First-principles data

- ordered AlSb₀.₅As₀.₅ (P-4m2, tetragonal), F(Sb), alloy with ordered site occupancies: r²SCAN+rVV10 nearest-neighbour F–Al distance, charge state +2 1.88 Å, F displacement from the ideal lattice site, charge state +2 1.20 Å, nearest-neighbour F–Al distance, charge state 0 1.88 Å, F displacement from the ideal lattice site, charge state 0 1.43 Å
- elementary step CCNH* + * → CCN* + H* on Pt(111): r²SCAN+rVV10//rev-vdW-DF2 (remark: the same calculation in rev-vdW-DF2 missed its lab check) barrier height from the adsorbed reactant to the transition state 1.13 eV
- one added water molecule (whole or as two hydroxyls) in amorphous Ga2O3, at a site beside a void where it rests at charge 0 as two hydroxyls, with O bonded to Ga at 1.82 Å, Ga at 2.08 Å, and O bonded to Ga at 1.88 Å, Ga at 1.98 Å: HISS (remark: a learned potential made the glass; not checked against measurements, and a related check on crystals missed; one site in one model) E(2 OH) − E(intact molecule) -0.42 eV
- a-In–Ga–Zn–O with cation ratio In:Ga:Zn = 1:3:6, O atom (bonded to 1 In, 1 Ga and 1 Zn; 2.86 Å from the defect) at an O vacancy with one H 3.6 Å away (charge -1; as H on metal; the missing O was bonded to 4 Zn; the metals nearest to the vacant site are Zn at 1.6 Å, In at 1.6 Å, Zn at 1.9 Å, Zn at 3.3 Å and Zn at 3.5 Å): LAK on r²SCAN geometries (remark: such values missed their lab check; a learned potential made the glass; metals trap two of the electrons, and in HSE06 such forms are almost never as stable as charge +1) C_Q(¹⁷O) 4.37 MHz
- ordered In₀.₂₅Al₀.₇₅As (P-43m, cubic), Znᵢ, chemically ordered alloy, elemental reservoirs (Δμ_i = 0 for all species): rev-vdW-DF2 with HSE06 band edges (remark: a lower state may be missing; not checked against measurements) energy of defect formation with the Fermi level at the gap centre 2.12 eV, ground-state defect charge for E_F − E_V = E_g/2 2 e
- α-cristobalite SiO2(101) with 4.9 single silanols per nm², reaction O-Sb(OEt)2* + H2S → O-Sb(OEt)(SH)* + EtOH (co-reactant's ligand exchange; following O-H* + Sb(OEt)3 → O-Sb(OEt)2* + EtOH; the grafted Sb is bonded to one O of the surface), 1.63 nm² cell: ωB97M-V//r²SCAN+rVV10 with a CCSD(T) cluster correction (remark: r2SCAN+rVV10 missed its lab check on barriers) ΔE‡ (from the adsorbed state) 0.57 eV, E_TS relative to separated reactants 0.16 eV, activation energy of the reverse reaction starting from the adsorbed products 0.06 eV, max(E_j − E_i) over all states i and later states j of the reaction path, including the desorbed state 0.57 eV
- gaseous Co(MeCp)(chd), name: (1,3-cyclohexadiene)(methylcyclopentadienyl)cobalt: G0W0@ωB97X-D3(BJ)//ωB97X-D3(BJ) (remark: not checked against measurements) vertical ionization energy from occupied level 7 (counted from the HOMO, degenerate levels as one) 9.0 eV, vertical ionization energy from occupied level 8 (counted from the HOMO, degenerate levels as one) 10.7 eV, vertical ionization energy from occupied level 9 (counted from the HOMO, degenerate levels as one) 11.6 eV, vertical ionization energy from occupied level 10 (counted from the HOMO, degenerate levels as one) 12.4 eV, vertical ionization energy from occupied level 11 (counted from the HOMO, degenerate levels as one) 12.7 eV, vertical ionization energy from occupied level 12 (counted from the HOMO, degenerate levels as one) 13.0 eV
- SiHCl₃* on acac-precovered Si-terminated CoSi₂(111) (3.4 acac per nm²), 1.49 nm² cell, acac: acetylacetonate: optB88-vdW//rev-vdW-DF2 (remark: the same calculation in rev-vdW-DF2 missed its lab check on clean surfaces; the layer rearranges into a lower form than its reference; the layer has a lower arrangement that the search missed; the clean surface's cell may differ in width) change in E_ads with respect to the pristine surface (positive = less strongly bound) 0.03 eV
- bare Mo(110), Hf atom (in C14H20HfO; bonded to O, H and 7 C, and to Mo of the surface) of reacted Hf(MeCp)2Me(OMe) (rearranged), coverage 0.65 per nm²: r²SCAN ΔSCF on r²SCAN+rVV10 geometries (remark: its lab check passed, but had no case like this; its calibration, in a metal, may not carry over; other products may be lower; less sure for a transition metal in a compound) E_B(Hf 4f7/2) (E_F = 0, calibrated to one experimental line) 15.35 eV
- reaction of SiH₂I₂ with CH₃CH₂OH to form SiHI₂OCH₂CH₃ and H₂ in the gas phase: transition-state theory with Eckart tunneling on CCSD(T)//ωB97X-D3(BJ) (remark: the same calculation in ωB97M-V missed its lab check on rates; its basis overbinds saddles with such heavy atoms, so the barrier is probably too low) base-10 logarithm of the limiting high-pressure rate constant k_∞ in cm³ molecule⁻¹ s⁻¹ at 100 °C -30.6, base-10 logarithm of the limiting high-pressure rate constant k_∞ in cm³ molecule⁻¹ s⁻¹ at 200 °C -27.5, base-10 logarithm of the limiting high-pressure rate constant k_∞ in cm³ molecule⁻¹ s⁻¹ at 300 °C -25.4, base-10 logarithm of the limiting high-pressure rate constant k_∞ in cm³ molecule⁻¹ s⁻¹ at 400 °C -23.8
- S diffusion along the coherent interface of Ir(111) with Ru(0001), matched at 1:1 surface cells, rotated by 0°, Ru strained by 0.5% and 0.5%: r2SCAN (remark: this method missed its lab check; an idealized interface) relative energy of substitutional S, referenced to the most stable S state there 0.00 eV, energy of the S–vacancy pair on the Ir lattice sites above the S ground-state configuration there 0.84 eV, relative energy of the S interstitial or interstitialcy, referenced to the most stable S state there 2.01 eV
- Os (osmium) (P6₃/mmc, hexagonal), vacancy-mediated migration of K, Os-site substitutional–vacancy pair, vacancy also on the Os site: PBEsol on r²SCAN geometries (remark: the same calculation in r2SCAN missed its lab check on differences between solutes) intrinsic diffusion activation energy (equilibrium vacancies) 5.22 eV, E_a for diffusion at constant c_v 1.74 eV
- Pbca-ZrO₂ (antipolar orthorhombic polymorph), film constrained in plane to the (011) net of the polar phase, biaxially strained by -2%, in its own energetically favored orientation: r2SCAN (remark: not checked against measurements) shortest lattice parameter of the pseudocubic cell 5.050 Å, intermediate axis length of the pseudocubic unit cell 5.088 Å, long-axis lattice parameter of the pseudocubic cell 5.180 Å
- one Pb atom on free-standing monolayer 1H-WSe2 with a vacancy of one W and three of its Se neighbours (cut from the upper face), where it lands from above, in a periodic sheet of 77 atoms: HSE06+rVV10 on r²SCAN+rVV10 geometries HOMO energy relative to the vacuum level on the atom's side -4.87 eV, energy of the lowest unoccupied state referenced to the atom-side vacuum level -4.18 eV
- aqueous-phase reaction of HF₂⁻ with SiF₃-SiH(SiH₃)₂ (Si cluster model) that breaks the Si-Si bond, extra explicit waters: 3, etchant: 1 M, mechanism: associative: r²SCAN-D4/SMD//B3LYP-D4 (remark: this method missed its lab check; in ωB97M-V/SMD it lies below a neighboring minimum, so is no barrier from that side) G_rel of the Si–F bond-forming, H-transfer transition state TS1 (25 °C, zero at separated reactants) 20.6 kJ mol⁻¹
- germanium (001) (clean, 2x1 reconstruction), band of the antisymmetric C-H stretch of CH3 bonded to Si (2 modes per cell) at the reacting site after the step SiH3CH3(g) → SiH2CH3* + H* (at the two atoms of one dimer (bare Ge and bare Ge)), 2.6 nm² per periodic cell: r²SCAN+rVV10 (remark: not checked against measurements; the product may have lower forms) per-cell infrared absorption intensity for light polarized normal to the surface 3.3 km/mol
- Rh(111)-supported Nb4 cluster, lowest-energy 3D or upright configuration: PBEsol minimum Nb-Nb interatomic distance in the cluster 2.47 Å, nearest-neighbour distance to surface Rh 2.47 Å, Q_Bader of the cluster 2.16 e, net Hirshfeld spin moment of the cluster 0.0 μ_B, E_adh, frozen free-cluster reference (positive = bound) 14.15 eV
- glassy ZnSnO₃, reaction Zn-O + H2O → Zn-OH + H-O of one molecule with one Zn-O bond, for cleavage of one typical Zn–O bond of length 2.06 Å, Zn center bound to 5 O, departing O bound to 2 Sn and 2 Zn, angles at O of 104°, 109° and 110° to the bond: PBE0-D3(BJ) on r²SCAN+rVV10 geometries (remark: the same calculation in r2SCAN+rVV10 missed its lab check on reaction energies; a learned potential made the glass; other bonds change too; the search is unsure in glasses with a metal; the energy may include a settling of the glass) ΔE_rxn (vs. free molecule + empty glass, negative = favourable) 1.17 eV
- parallel bilayer of CdI2-type ZnCl2 on GaS in AbbA BcA stacking, site letters run upward, cations lowercase and anions uppercase, layers constrained to equal in-plane lattice constants: optB86b-vdW (remark: not checked against measurements) van der Waals gap (distance between facing atomic planes) 3.122 Å, electrostatic potential jump from the vacuum below to the vacuum above 72.7 mV, ω_shear (rigid layers) 16.4 1/cm, rigid-layer breathing mode frequency 34.0 1/cm
- reaction of MoBr₄ with HCl to form MoBr₃Cl and HBr in the gas phase: CCSD(T)//ωB97X-D3(BJ) (remark: the same calculation in ωB97M-V missed its lab check on activation energies; part of the path wasn't followed, so the barrier may be higher; its basis overbinds saddles with such heavy atoms, so the barrier is probably too low) enthalpic barrier at 298 K from infinitely separated reactants along the triplet reaction path 56.8 kJ mol⁻¹
- gaseous Pt(CO)3(py), name: tricarbonyl(pyridine)platinum: binary-encounter-Bethe (BEB) theory on Hartree-Fock orbitals with an ωB97M-V threshold (remark: not checked against measurements) σ_max (total electron-impact ionization) 25.3 Å², electron energy at the ionization cross section maximum 84 eV
- non-crystalline In₂O₃, In atom (bonded to 6 O; 2.74 Å from the defect) at interstitial H (charge -1; as H on metal; nearest metals In at 1.9 Å, In at 2.7 Å, In at 2.9 Å, In at 3.1 Å and In at 3.2 Å): LAK on r²SCAN geometries (remark: such values missed their lab check, which had only other elements; a learned potential made the glass; usually not the lowest form at this charge) nuclear quadrupole interaction constant C_Q(¹¹⁵In) 203 MHz
- amorphous Al2O3 on amorphous InGaZnO4, O atom (bonded to 3 Al at 1.77 to 1.87 Å; 4.3 Å from the defect's centre; 4.6 Å into the amorphous Al2O3 from the interface) at an O vacancy (charge 0; 0.4 Å into the amorphous Al2O3 from the interface) in a stack: HSE06 ΔSCF (remark: atoms' shifts narrowly missed their lab check; one small model of the interface; includes a wider rearrangement of the stack) O 1s BE shift (reference: mean peak position inside the amorphous Al₂O₃, defect absent) -0.79 eV
- cobalt interstitial in amorphous Si₄O₅N₂, net charge 0, mean of per-cell minimum-energy sites: PBEsol on r²SCAN geometries (remark: not checked against measurements; a learned potential made the glass; charge or spin leaves the guest in some cells) incorporation energy with respect to bulk Co 2.57 eV, incorporation energy relative to an isolated Co atom -3.25 eV
- hexagonal La2O3 (P-3m1), Ge on La's site next to Hf on La's site, charge +2, atom: O with 1 Ge at 1.81 Å, 1 Hf at 2.17 Å and 2 La at 2.56 to 2.57 Å, 1.8 Å from the defect: HSE06 ΔSCF on r²SCAN geometries (remark: such values missed their lab check) oxygen 1s core-electron binding energy minus its value at the same site in the defect-free lattice 1.59 eV, O 1s binding energy minus its site-averaged value in the defect-free lattice 1.72 eV
- reaction chd* → cyclo[CH2CHCHCHCHCH]* + H* on Ru(0001) precovered with 1.9 chd per nm², 1.59 nm² cell, chd: 1,3-cyclohexadiene: RPBE//rev-vdW-DF2 (remark: any barrier to entering the layer is left out) energy of the activated complex relative to the reactant in the gas phase 0.27 eV
- β-Si₃N₄(10-10) surface with 4.5 NH₂ groups and 4.5 NH groups per nm², etch step (*N)3Si(NH2) + HF(g) + NH3(g) → (*N)2SiF(NH2) + *NH + NH3(g) (HF breaking the Si-N back bond, with NH3 as the proton's relay), A_cell = 1.32 nm²: HSE06-D3(BJ)//r²SCAN+rVV10 calculated pre-reaction bandgap of the thin slab with surface states 4.67 eV, slab valence band maximum (VBM) including surface states, relative to vacuum, before reaction -5.52 eV, lowest unoccupied level of the slab relative to the vacuum level before reaction -0.85 eV, calculated E_LUMO − E_HOMO of the reacted thin slab (surface states counted, any gas product removed) 4.84 eV, slab HOMO energy vs. vacuum after reaction, with any gas-phase product removed -5.66 eV, lowest unoccupied orbital energy ε_LUMO of the slab relative to E_vac (post-step, any volatile product removed) -0.82 eV
- amorphous In-Zn oxide (In:Zn = 5:1), O atom (bonded to 3 In; to 3 In and 1 Zn without the defect; 3.74 Å from the defect) at an O vacancy (charge +2; the missing O was bonded to 1 In and 2 Zn; nearest metals In at 2.2 Å, Zn at 2.3 Å, Zn at 2.5 Å, In at 3.2 Å and In at 3.7 Å): HSE06 on r²SCAN geometries (remark: such values missed their lab check; a learned potential made the glass) C_Q(¹⁷O) 5.77 MHz
- amorphous indium-gallium oxide (1:5 In:Ga), O atom (bonded to 2 In and 1 Ga; 3.31 Å from the defect) at interstitial H (charge -1; as a hydroxyl; nearest metals Ga at 2.2 Å, Ga at 2.4 Å, In at 2.7 Å, In at 3.0 Å and Ga at 3.2 Å): r2SCAN (remark: such values missed their lab check; a learned potential made the glass; metals trap two of the electrons, and in HSE06 such forms are almost never as stable as charge +1; includes a lasting rearrangement of the glass) C_Q(¹⁷O) 3.80 MHz, electric field gradient asymmetry parameter 0.77
- amorphous indium-gallium oxide (2:1 In:Ga), Ga atom (bonded to 4 O; 3.71 Å from the defect) at interstitial H (charge -1; as H on metal; nearest metals In at 1.8 Å, In at 2.0 Å, Ga at 2.7 Å, In at 3.5 Å and In at 3.6 Å): r2SCAN (remark: not checked against measurements; a learned potential made the glass; usually not the lowest form at this charge; includes a lasting rearrangement of the glass; without the cell's charged background, about 0.2 eV higher per unit of positive charge; with the core hole its sign may differ) Ga 1s binding energy shift without final-state effects, relative to the Ga average in the defect-free film 0.18 eV, initial-state Ga 1s core-level shift (CLS) from the same atom's binding energy in the pristine structure 0.15 eV
- zinc-blende gallium(III) arsenide (F-43m, cubic), (O(As) + Sn(Ga)) complex, charge +1, spin 1/2, about C3v symmetry, nucleus: As with 4 Ga at 2.44 to 2.46 Å, 4.81 Å from the atom with the most spin, mean of 3 alike: HSE06 (remark: this charge is never the stable one; rough, as it's sensitive to the k-mesh) eQV_zz/h at the ⁷⁵As nucleus -7.22 MHz, asymmetry parameter η 0.77
- Ta2N (P-31m), Ge migration by the vacancy mechanism, on Ta's site, paired with a vacancy of Ta: r2SCAN (remark: not checked against measurements) vacancy–solute binding energy, positive for attraction 1.16 eV